Computed values

Compound & Symmetry & Theory & Reflectance at 450 nm [%] & Reflectance at 550 nm [%] & Reflectance at 633 nm [%] & Reflectance at 650 nm [%] \\
\hline
Y$_3$RhCu$_2$ & P4/mmm, No. 123 & r2SCAN & 37 & 41 & 48 & 50 \\
Ta$_3$NbAu & P$\bar{1}$, No. 2 & r2SCAN & 53 & 58 & 63 & 64 \\
Hf$_2$TiAgC & P4/mmm, No. 123 & r2SCAN & 49 & 46 & 46 & 46 \\
Sr4Zn3Si5 & P-6m2 & r2SCAN & 38 & 39 & 46 & 47 \\